Calculated properties

Within r²SCAN+U, farringtonite-type MgCo2(PO4)2 (at 300 K) is found to have a size of cubic forces relative to harmonic forces in per cent for classical thermal motion of 14, a percent 4-phonon contribution to τ⁻¹ of heat-carrying phonons of 11 and a percentage contribution of tunneling to thermal conductivity of 7.
MgPd2PtO6 in Cmmm was studied in DFT-r2SCAN, where its phonon band centre equals 394 cm⁻¹, its Debye temp. (from avg. phonon frequency) equals 756 K, its widest phononic band gap equals 0 cm⁻¹, its E_ZPE equals 73.3 meV/atom and its specific heat at constant volume at 298 K equals 0.344 J g⁻¹ K⁻¹.
Within DFT-r2SCAN, AlTaO4 in P21/c is found to have an Al root mean square displacement (1D RMSD) at 0 K of 0.045 angstrom, a Ta root mean square displacement (1D RMSD) at 0 K of 0.028 angstrom and an O root mean square displacement (1D RMSD) at 0 K of 0.051 angstrom.
SrPt2 in Fd-3m was studied in PBEsol + spin-orbit coupling, where its resistivity ρ at 300 K equals 31.0 micro-ohm cm.
Within DFT-r2SCAN, wurtzite LiBr in P63mc is found to have an elastic modulus c11 of 30.9 GPa, an elastic modulus c12 of 17.2 GPa, an elastic modulus c13 of 15.2 GPa, an elastic modulus c33 of 32.5 GPa and an elastic modulus c44 of 6.9 GPa.
Within DFT-r2SCAN, CaAsP2 in P-1 is found to have a u_rms(P) along a at 298 K of 0.088 angstrom, a root mean square displacement (RMSD) of P along the crystallographic b axis at 298 K of 0.094 angstrom and a r.m.s. amplitude of thermal vibration of P along the c-axis at T = 298 K of 0.102 angstrom.
Within r²SCAN + spin-orbit coupling, holes in NaAu(SO4)2 in P21/c (remark: The holes are so heavy that they may hop rather than move in bands, which the calculation assumes) is found to have a Seebeck coefficient (1e+18 cm⁻³ doping, 600 K) of 788 μV K⁻¹, a Seebeck coefficient (1e+19 cm⁻³ doping, 600 K) of 590 μV K⁻¹, a Seebeck coefficient (1e+20 cm⁻³ doping, 600 K) of 392 μV K⁻¹ and a Seebeck coefficient (1e+21 cm⁻³ doping, 600 K) of 196 μV K⁻¹.
Within DFT-r2SCAN, cubic antiperovskite Mg3AsN (remark: without LO-TO splitting) is found to have a highest-frequency Γ mode without LO–TO splitting of 559 cm⁻¹.